Simulation summary

1. ZrTe3 (space group P2_1/m, monoclinic): r²SCAN+D4 exfoliation energy 18.7 meV/Å², exfoliation energy without the dispersion term 7 meV/Å²
2. Co2TcO4(OH)3 (space group P2_1/m, monoclinic): r²SCAN+U+rVV10 exfoliation energy 12.6 meV/Å²
3. Ta9S (space group P4/nmm, tetragonal): r²SCAN+D4 exfoliation energy 31.9 meV/Å², exfoliation energy without the dispersion term 12.7 meV/Å²
4. α-Bi2O2(SeO3): r²SCAN+rVV10 exfoliation energy 29.9 meV/Å²
5. CuBi (space group Pmma, orthorhombic): optB86b-vdW exfoliation energy 30.8 meV/Å²
6. SrBiGe(OH)Se3 (space group C2/m, monoclinic): r²SCAN+rVV10 exfoliation energy 22.7 meV/Å²
7. GeTeO4 (space group P21/m): r²SCAN+D4 exfoliation energy 30.3 meV/Å², exfoliation energy without the dispersion term 17.2 meV/Å²
8. Zr4Te9 (space group R-3m, rhombohedral): r²SCAN+rVV10 exfoliation energy 24.5 meV/Å², exfoliation energy without the dispersion term 8.6 meV/Å²
9. Ti9S10 (space group P63/mmc): r²SCAN+rVV10 exfoliation energy 27.5 meV/Å², exfoliation energy without the dispersion term 6 meV/Å²
10. Ba2FeO3I (space group P4/nmm, tetragonal): r²SCAN+rVV10 exfoliation energy 16.7 meV/Å², exfoliation energy without the dispersion term 2.8 meV/Å²
11. Zn2P2S6 (space group R-3, rhombohedral): optB86b-vdW exfoliation energy 21.2 meV/Å²
12. TeSe2 (space group P-3m1, trigonal): r²SCAN+D4 exfoliation energy 17.7 meV/Å², exfoliation energy without the dispersion term 6.1 meV/Å²
13. CrTe2 (space group P-3m1, trigonal): r²SCAN+rVV10 exfoliation energy 35.1 meV/Å², exfoliation energy without the dispersion term 15.6 meV/Å²
14. UB2O6 (space group C2/c, monoclinic): r²SCAN+rVV10 exfoliation energy 24.9 meV/Å², exfoliation energy without the dispersion term 11.7 meV/Å²
15. HfVTe4 (space group P2/m): r²SCAN+rVV10 exfoliation energy 22.2 meV/Å², exfoliation energy without the dispersion term 5.6 meV/Å²
16. ferripyrophyllite (FeSi2O5(OH)) (space group P-1, triclinic): r²SCAN+U+rVV10 exfoliation energy 15.5 meV/Å²
17. Mn2O2(TeO3) (space group P-1): r²SCAN+U+rVV10 exfoliation energy 37.8 meV/Å², exfoliation energy without the dispersion term 20.5 meV/Å²
18. CuGa2(SeO3)4 (space group P2_1/c, monoclinic): r²SCAN+U+rVV10 exfoliation energy 20.1 meV/Å²
19. AlIrTe4 (space group P2/m, monoclinic): r²SCAN+D4 exfoliation energy 33.4 meV/Å², exfoliation energy without the dispersion term 18.8 meV/Å²
20. Ta2Nb3O11Cl2 (space group Amm2, orthorhombic): r²SCAN+D4 exfoliation energy 9.2 meV/Å²
21. RuVO2F6 (space group Amm2): r²SCAN+rVV10 exfoliation energy 23.7 meV/Å²
22. Ga2CrS4 (space group C2/m, monoclinic): r²SCAN+rVV10 exfoliation energy 16.8 meV/Å²
23. Co6Ta2Mo2O17 (space group R32, rhombohedral): r²SCAN+U+rVV10 exfoliation energy 26.9 meV/Å²
24. CrICl (space group Cm): r²SCAN+U+rVV10 exfoliation energy 13.1 meV/Å²